Computed values

Calculations on Sr4Al5 (space group P63/mmc) with r²SCAN (remark: metallic, and in good metals electrons carry most of the heat) yield a ratio of bulk to shear moduli (K/G) of 1.44, a longitudinal speed of sound of 4.78 km/s, a speed of sound (transverse waves) of 2.87 km/s, a Debye velocity of 3.17 km/s, a Debye temperature TD of 309 K and a minimum lattice thermal conductivity κ_min of 0.62 W/(m·K).